HSE06 on r2SCAN+rVV10 geometries gives B1-phase GaN with Sc occupying 41.7% of cation sites (fully relaxed Ga28Sc20N48 supercell, one special quasi-random structure) (remark: the same calculation in r2SCAN+rVV10 missed its lab check) a relative energy with respect to the wurtzite phase of 270.5 meV per formula unit.

PBEsol gives Mg-Hf co-doped h-BN-like AlN (16.7% Mg, 16.7% Hf of cation sites), constrained to be planar (fully relaxed Al32Mg8Hf8N48 supercell, one special quasi-random structure) (remark: not checked against measurements) a relative energy with respect to the wurtzite phase of 62.8 meV per formula unit.

r2SCAN+rVV10 predicts that h-BN-like bulk AlN (layers kept flat) with 25 cat.% In filling consecutive basal planes one at a time (Al36In12N48 supercell, cell shape and volume relaxed to zero stress) (remark: not checked against measurements) has a relative energy with respect to the wurtzite phase of 387.1 meV per formula unit.

r²SCAN predicts that layered hexagonal (held flat) Al0.67Sc0.33N with Ga on 16.7% of the cation sites (stress-free, one quasi-random Al24Sc16Ga8N48 cell) (remark: not checked against measurements) has a relative energy with respect to the wurtzite phase of 131.3 meV per formula unit.

LDA gives B1-phase Al0.67Sc0.33N with Lu occupying 2.08% of cation sites (fully relaxed Al31Sc16LuN48 supercell, one special quasi-random structure) (remark: the same calculation in r2SCAN+rVV10 missed its lab check) a relative energy with respect to the wurtzite phase of 7.1 meV per formula unit.

r2SCAN+rVV10 predicts that Mg/V co-doped rocksalt AlN with 16.7% Mg and 8.33% V on the cation sites (fully relaxed Al36Mg8V4N48 supercell, one special quasi-random structure) (remark: this method missed its lab check) has a relative energy with respect to the wurtzite phase of 197.5 meV per formula unit.

r2SCAN+rVV10 predicts that layered hexagonal (held flat) GaN with Li on 12.5% of the cation sites and Nb on 12.5% of the cation sites (stress-free, one quasi-random Ga36Li6Nb6N48 cell) (remark: not checked against measurements) has a relative energy with respect to the wurtzite phase of 198.0 meV per formula unit.

r²SCAN gives B1-phase AlN with Dy occupying 33.3% of cation sites (fully relaxed Al32Dy16N48 supercell, one special quasi-random structure) (remark: the same calculation in r2SCAN+rVV10 missed its lab check) a relative energy with respect to the wurtzite phase of 348.2 meV per formula unit.